Task: estimate the r²SCAN result for a Ga atom (with a share of the trapped electrons; neighbours O at 1.85, 1.92 and 1.93 Å; nearest metal Ga at 2.42 Å; 3.63 Å from the defect) at interstitial H (charge -1; as a hydroxyl; nearest metals Zn at 2.5 Å, Ga at 2.7 Å, In at 2.9 Å, Ga at 3.3 Å and Ga at 3.6 Å) in amorphous InGaZnO4 with a low mass density of 5.24 g cm⁻³ (remark: such values missed their lab check; a learned potential made the glass; metals trap two of the electrons, and in HSE06 such forms are almost never as stable as charge +1; includes a lasting rearrangement of the glass).
Answer: C_Q(⁷¹Ga) -29.7 MHz and asymmetry parameter η of the electric field gradient tensor 0.11

Task: estimate the r²SCAN result for a Ga atom (bonded to 5 O; 3.09 Å from the defect) at interstitial H (charge -1; as H on metal; nearest metals Ga at 1.6 Å, Ga at 2.3 Å, Ga at 2.6 Å, Ga at 2.7 Å and Ga at 3.1 Å) in amorphous Ga2O3 (remark: such values missed their lab check; a learned potential made the glass; usually not the lowest form at this charge; includes a lasting rearrangement of the glass).
Answer: C_Q(⁷¹Ga) 14.1 MHz and asymmetry parameter η of the electric field gradient tensor 0.77